Computed values

When Ni7Al (Fm-3m) is calculated with DFT-LDA, the electronic density of states near the Fermi level (within about 0.4 eV) is 1.385 states/eV per atom, the spin polarization near the Fermi level is -29.92 % and the maximum spin magnetic moment on a single atom is 0.384 μB.
When a substitutional Al impurity at the In site (AlIn) in HfRuRhIn (F-43m) (sublattice concentration 1/8) is calculated with r2SCAN+SOC, the electronic density of states near the Fermi level (within about 0.4 eV) is 0.169 states/eV per atom.
We ran HSE03 on Mo3N2 (R-3c) and found that its electronic density of states near the Fermi level (within about 0.2 eV) is 0.484 states/eV per atom.
When Pb substituting for Al (site 3 of 4) in ScHf3Al8 (P3m1) (1 in 24) is calculated with HSE06 hybrid DFT, the electronic density of states near the Fermi level (within about 0.4 eV) is 0.301 states/eV per atom.
When a substitutional P impurity at the Se site (PSe) in In3Se (R-3m) (sublattice concentration 1/7) is calculated with GGA-PBEsol, the electronic density of states near the Fermi level (within about 0.4 eV) is 0.392 states/eV per atom.
When the (110) surface plane of Hf2NbCN2 (I4mm) (6.7 Å slab) is calculated with HSE06 hybrid DFT (remark: doubtful: it includes the strain energy of another functional's geometry), the surface energy per unit area is 1.55 J m-2.
When SrMg2Zn2In2 (R-3m) is calculated with PET-MAD-S 1.6 (machine-learned potential), the formation enthalpy is -0.29 eV atom⁻¹.
We ran GGA-PBEsol on a substitutional Zn impurity at the Pd site (ZnPd) in BaPd3Ga2 (P6/mmm) (sublattice concentration 1/18) and found that its electronic density of states near the Fermi level (within about 0.4 eV) is 0.384 states/eV per atom.
We ran HSEsol on Sc3SnO (Pm-3m) and found that its electronic density of states near the Fermi level (within about 0.4 eV) is 0.785 states/eV per atom.
We ran r2SCAN meta-GGA on the (100) surface plane of SrZn2Sn2 (P21/m) (9.4 Å slab) and found that its work function is 3.78 eV.
We ran PBEsol+SOC on PrPd2Si2 (I4/mmm) (remark: not the ground state) and found that its electronic density of states near the Fermi level (within about 0.2 eV) is 2.571 states/eV per atom, its maximum spin magnetic moment on a single atom is 1.789 μB and its highest atom-resolved orbital moment mL in absolute value is 2.151 μB.
We ran DFT-LDA on the (110) surface of Mg4Sc3Ag (P4/mmm) (4.9 Å film) and found that its electronic density of states near the Fermi level (within about 0.2 eV) is 1.347 states/eV per atom.
We ran r2SCAN meta-GGA on the (10-10) surface of Hf3PtCu2Zn3 (P-62m) (11.8 Å film) and found that its work function is 3.89 eV.
When Au substituting for Co in LaCo (P63/mmc) (1 in 16) is calculated with HISS (remark: doubtful), the total magnetic moment per cell is 8.1 μB.
When a neutral Ge vacancy in Ti5Ge3O (P63/mcm) (36-atom cell) is calculated with r2SCAN meta-GGA, the mean outward NN displacement Δr around the defect is -0.034 Å and the largest displacement magnitude among host-lattice atoms is 0.113 Å.
When the (100) surface of AgInS2 (Pna21) (7.0 Å film) is calculated with HSEsol, the IP is 6.49 eV.